Computed values

Compound, System, Functional, Remark, Isotropic ¹¹⁵In hyperfine coupling [MHz], Principal ¹¹⁵In hyperfine value (smallest in size) [MHz], Principal ¹¹⁵In hyperfine value (middle in size) [MHz], Principal ¹¹⁵In hyperfine value (largest in size) [MHz]
a-InGaZnO4 (cooling rate 3 K/ps), "In atom (neighbours O at 2.15, 2.25, 2.26, 2.39 and 2.45 Å; nearest metal Ga at 3.10 Å; 1.84 Å from the defect) with the most spin in its sphere at an O vacancy (charge +1; the missing O was bonded to 3 In; nearest metals In at 1.8 Å, In at 2.3 Å, In at 2.4 Å, Ga at 2.9 Å and Ga at 3.5 Å)", LAK on r2SCAN geometries, not checked against measurements; a learned potential made the glass; it may ionize in a larger cell; the isotropic part lacks core polarization; this form is never the stable one in HSE06, 4376, 4312, 4315, 4501